Calculated properties

1. c-elemental silicon, Te_Si, charge +1, spin 1/2, about Td symmetry, nucleus: Si with 3 Si at 2.34 Å and 1 Te at 2.65 Å, with the most spin, mean of 4 alike: r2SCAN on HSE06 geometries (remark: probably depends on the cell's size; sensitive to the k-mesh; the isotropic part lacks core polarization) Si-29 contact hyperfine constant -17.5 MHz, axial spin-dipolar term b of the ²⁹Si A-tensor (A∥ = a_iso + 2b) -10.1 MHz